melt-quenched amorphous Ga–In–O (22 at.% Ga, 18 at.% In and 60 at.% O) / r2SCAN with HSE06's shift (remark: a learned potential made the glass) / index of refraction (n) for 633 nm light 2.003
a-FeSiB (atomic ratio Fe:Si:B = 73:11:16) / r2SCAN (remark: a learned potential made the glass) / mass per unit volume 7.005 g cm⁻³ / average CN 12.1 / average bond length d_avg 2.484 Å / formation energy per atom (E_form) -0.0242 eV per atom
melt-quenched amorphous Si–O–N (39.8 at.% Si, 21.7 at.% O and 38.6 at.% N) / r2SCAN (remark: a learned potential made the glass) / DC dielectric constant 7.00
amorphous Ge21As13Te45S21 / r2SCAN with HSE06's shift (remark: a learned potential made the glass) / index of refraction (n) for 1550 nm light 3.648
melt-quenched amorphous Al–Si–Ba–O–N (31.8 at.% Al, 7.7 at.% Si, 3.4 at.% Ba, 37.6 at.% O and 19.4 at.% N) / r2SCAN (remark: a learned potential made the glass) / DC dielectric constant 8.99
amorphous Fe70B20Co10 / r2SCAN (remark: a learned potential made the glass) / mass per unit volume 7.465 g cm⁻³ / average CN 12.3 / average bond length d_avg 2.470 Å / formation energy per atom (E_form) 0.0172 eV per atom
melt-quenched amorphous SiCN:H (52 at.% Si, 10 at.% C, 29 at.% N and 9 at.% H, ρ = 2.494 g/cm³) / r2SCAN+rVV10 (remark: a learned potential made the glass) / Young's modulus (Y) 170 GPa / average bond length d_avg 1.937 Å / formation energy per atom (E_form) -0.400 eV per atom / hydrostatic stress (compression positive) -3.4 GPa
amorphous Ga65Ge16W12Mg7 oxide / r2SCAN (remark: a learned potential made the glass) / DC dielectric constant 9.87
amorphous Si58Mg42 oxynitride with 41% N / r2SCAN+rVV10 (remark: a learned potential made the glass) / mass per unit volume 2.889 g cm⁻³ / Young's modulus (Y) 145 GPa / average cation CN 4.28 / average bond length d_avg 1.866 Å / formation energy per atom (E_form) -2.17 eV per atom
melt-quenched amorphous Si–Ti–Ge–K–O (17.5 at.% Si, 7.7 at.% Ti, 6.3 at.% Ge, 3.5 at.% K and 64.9 at.% O) / r2SCAN with HSE06's shift (remark: a learned potential made the glass) / computed Tauc gap 4.98 eV / index of refraction (n) for 633 nm light 1.628
melt-quenched amorphous Zr–Sr–La–O (23.6 at.% Zr, 7.7 at.% Sr, 5.5 at.% La and 63.2 at.% O) / r2SCAN+rVV10 (remark: a learned potential made the glass) / mass per unit volume 5.298 g cm⁻³ / Young's modulus (Y) 102 GPa / average cation CN 6.38 / average bond length d_avg 2.283 Å / formation energy per atom (E_form) -3.62 eV per atom
melt-quenched amorphous B–Si–O–N (27.1 at.% B, 15.3 at.% Si, 30.5 at.% O and 27.1 at.% N) / r2SCAN+rVV10 (remark: a learned potential made the glass) / mass per unit volume 2.147 g cm⁻³ / Young's modulus (Y) 87.0 GPa / average cation CN 3.32 / average bond length d_avg 1.532 Å / formation energy per atom (E_form) -1.78 eV per atom
melt-quenched amorphous La–Ti–Hf–Si–O (17 at.% La, 10.8 at.% Ti, 5.4 at.% Hf, 2.9 at.% Si and 63.8 at.% O) / r2SCAN (remark: a learned potential made the glass) / DC dielectric constant 20.8
melt-quenched amorphous Si–Mg–O (21.3 at.% Si, 18.1 at.% Mg and 60.6 at.% O) / HSE06 (remark: a learned potential made the glass) / computed E_gap (incl. tail states) 5.55 eV
a-FeNbB (atomic ratio Fe:Nb:B = 79:9:12) / r2SCAN (remark: a learned potential made the glass) / mass per unit volume 7.615 g cm⁻³ / average CN 12.3 / average bond length d_avg 2.558 Å / formation energy per atom (E_form) 0.0813 eV per atom
amorphous Zn47Ga33W20 oxide / r2SCAN (remark: a learned potential made the glass) / DC dielectric constant 10.9
amorphous Hf50Y26Si24 oxide / r2SCAN+rVV10 (remark: a learned potential made the glass) / mass per unit volume 6.732 g cm⁻³ / Young's modulus (Y) 118 GPa / average cation CN 5.79 / average bond length d_avg 2.086 Å / formation energy per atom (E_form) -3.58 eV per atom
melt-quenched amorphous Si–Na–Zr–O (24.5 at.% Si, 12.2 at.% Na, 2.8 at.% Zr and 60.6 at.% O) / r2SCAN (remark: a learned potential made the glass) / DC dielectric constant 5.95
melt-quenched amorphous SnTeSe (atomic ratio Sn:Te:Se = 6:74:20) / r2SCAN+rVV10 (remark: a learned potential made the glass) / mass per unit volume 5.572 g cm⁻³ / Young's modulus (Y) 17.8 GPa / average CN 2.32 / average bond length d_avg 2.764 Å / formation energy per atom (E_form) 0.0569 eV per atom
amorphous As50Se28Te17S5 / r2SCAN with HSE06's shift (remark: a learned potential made the glass) / index of refraction (n) for 1550 nm light 3.312
a-FeNiB (atomic ratio Fe:Ni:B = 60:12:28) / r2SCAN (remark: a learned potential made the glass) / mass per unit volume 7.339 g cm⁻³ / average CN 11.9 / average bond length d_avg 2.407 Å / formation energy per atom (E_form) -0.0272 eV per atom
melt-quenched amorphous Hf–Zr–La–O (14 at.% Hf, 10.9 at.% Zr, 10.2 at.% La and 65 at.% O) / r2SCAN+rVV10 (remark: a learned potential made the glass) / mass per unit volume 7.177 g cm⁻³ / Young's modulus (Y) 119 GPa / average cation CN 6.52 / average bond length d_avg 2.237 Å / formation energy per atom (E_form) -3.74 eV per atom
melt-quenched amorphous Y–Ta–Ti–Al–O (10.4 at.% Y, 9 at.% Ta, 9 at.% Ti, 6.2 at.% Al and 65.4 at.% O) / r2SCAN (remark: a learned potential made the glass) / DC dielectric constant 19.0
melt-quenched amorphous Zr–Al–Sr–La–O–N (25.9 at.% Zr, 6.9 at.% Al, 5.7 at.% Sr, 2 at.% La, 36.9 at.% O and 22.6 at.% N) / r2SCAN with HSE06's shift (remark: a learned potential made the glass) / computed Tauc gap 3.41 eV / index of refraction (n) for 633 nm light 2.277
melt-quenched amorphous Si–Al–O–N (26.6 at.% Si, 14.3 at.% Al, 27.8 at.% O and 31.3 at.% N) / r2SCAN (remark: a learned potential made the glass) / DC dielectric constant 8.01
melt-quenched amorphous Sn–In–Zr–O (21.5 at.% Sn, 8.3 at.% In, 4.9 at.% Zr and 65.3 at.% O) / r2SCAN (remark: a learned potential made the glass) / DC dielectric constant 16.4
amorphous Fe74B26 / r2SCAN (remark: a learned potential made the glass) / mass per unit volume 7.238 g cm⁻³ / average CN 12.1 / average bond length d_avg 2.437 Å / formation energy per atom (E_form) -0.0106 eV per atom
amorphous In52Sn30Zn11Si7 oxide / r2SCAN with HSE06's shift (remark: a learned potential made the glass) / index of refraction (n) for 633 nm light 2.058
melt-quenched amorphous Ge2Se3 / r2SCAN+rVV10 (remark: a learned potential made the glass) / mass per unit volume 4.453 g cm⁻³ / Young's modulus (Y) 22.2 GPa / average CN 2.76 / formation energy per atom (E_form) -0.180 eV per atom
melt-quenched amorphous Si–Ti–O (30.7 at.% Si, 2.7 at.% Ti and 66.7 at.% O) / a learned potential / density (d) 2.200 g cm⁻³ / number density 64.47 atoms/nm³ / average cation coordination 4.015
a-WZrSi (atomic ratio W:Zr:Si = 57:25:18) / r2SCAN (remark: a learned potential made the glass) / mass per unit volume 12.65 g cm⁻³ / average CN 12.4 / average bond length d_avg 2.924 Å / formation energy per atom (E_form) 0.0407 eV per atom
melt-quenched amorphous GeTeSe (atomic ratio Ge:Te:Se = 39:21:40) / r2SCAN with HSE06's shift (remark: a learned potential made the glass; this method failed a lab check: Tauc gap, between like materials) / computed Tauc gap 0.893 eV